Nb<sub>4</sub>Se<sub>3</sub>S<sub>5</sub> (space group No. 8)
functional: HSE12
remark: doubtful: it includes the strain energy of another functional's geometry
formation energy referenced to the P-3m1 phases of NbSe<sub>2</sub> and NbS<sub>2</sub>: -1.897 meV per atom

Nb<sub>4</sub>SeS<sub>7</sub> (space group No. 156)
functional: r²SCAN-L
remark: doubtful: it includes the strain energy of another functional's geometry
formation energy referenced to the P-3m1 phases of NbSe<sub>2</sub> and NbS<sub>2</sub>: 0.209 meV per atom